DFT results

[DFT (r2SCAN)] TlSc4Se3 (P6_3/mmc): mass per unit volume = 5.98 g/cm³, signed distance to the hull of all other phases (positive above) = 23 meV atom⁻¹, crystal binding energy relative to isolated atoms = 4.66 eV/atom, N(EF) = 0.62 per eV per atom